DFT results

[PET-MAD-S 1.6+D3(BJ) (machine-learned potential)] Ga4 Ge1 Se2 Si1 (I-4, #82): formation energy from the elements = -0.3 eV per atom
[DFT (PBEsol)] scandium aluminum nitride (Sc3AlN4) (Pm-3m, #221), under 6 GPa pressure: frequency of the lowest Γ-point optical mode (negative values denote imaginary frequencies) = 100.4 cm-1
[MS0] niobium molybdenum tungsten boride (Nb3Mo2WB6) (C2, #5): DOS within ~0.4 eV of EF = 0.346 states/eV per atom
[PET-MAD-S 1.6 (machine-learned potential)] Ba1 I1 Te1 (Immm, #71): K0 = 17 GPa